Computed values

[PBEsol+D3(BJ)] BeZnTe2 (R3m), +2.4% biaxial strain in the (0001) plane, other dimensions held: theoretical band gap = 1.86 eV
[HSE06+D3] t-Se: theoretical band gap = 2.10 eV; vs measured: band gap = 1.79 eV (hexagonal (grey, metallic), 300 K)
[HSE] Cs2K2ZnSb2 (R-3m): theoretical band gap = 1.44 eV
[HSE] V2PtC (R3m): theoretical band gap = 0.00 eV
[optB88-vdW] CdBiP (C2), on the lattice of CdSbP: theoretical band gap = 0.00 eV
[HSE06+D3(BJ)] Cd3S2Se (C2): theoretical band gap = 1.35 eV
[GGA-PBEsol] Zn5Cu4 (I4/mmm), at 16 GPa: theoretical band gap = 0.00 eV
[HSE] YSc4InN6 (P3m1): theoretical band gap = 1.38 eV
[HSE] Ba2SeH2 (I4/mmm): theoretical band gap = 2.96 eV
[HSE] MgLaNi2Sb2 (P-3m1), on the lattice of MgLaNi2As2: theoretical band gap = 0.00 eV
[QSGW] rutile SnO2 (P4_2/mnm): theoretical band gap = 4.11 eV; vs measured: band gap = 3.5 eV (rutile)
[DFT-LDA] InNbO4 (Pnc2), +2.4% biaxial strain in the (001) plane: theoretical band gap = 2.96 eV
[HSE] ZrNi6Al (P4/mmm), +3% biaxial strain in the (110) plane: theoretical band gap = 0.00 eV
[HSE06+D3(BJ)] Cr2S3Se (P3m1), at 6 GPa: theoretical band gap = 0.41 eV
[RS-DDH+SOC] Pb2HfSnO6 (Imm2), on the lattice of Pb2HfTiO6: theoretical band gap = 2.77 eV
[GW (G0W0@HSE06)] Sn4S5O (Cm): theoretical band gap = 2.14 eV
[GGA-PBEsol] Ir4P4Te3S (R3), +1.5% biaxial strain in the (0001) plane: theoretical band gap = 0.85 eV
[HISS] HfNb2Si2C5 (R3m): theoretical band gap = 0.00 eV
[HSE] PtAg5 (P2/m): theoretical band gap = 0.00 eV
[HSE03] K2BaPtO4 (I-4m2) (remark: doubtful): theoretical band gap = 0.21 eV
[HSE] CaY3 (P-6m2): theoretical band gap = 0.00 eV
[HSE] Y2Rh2Sb (Immm): theoretical band gap = 0.00 eV
[HISS] Pd2InF8 (C2/m), +1% uniaxial strain along [010]: theoretical band gap = 0.00 eV
[LMBJ] RbKNa2Se2 (P4mm): theoretical band gap = 4.21 eV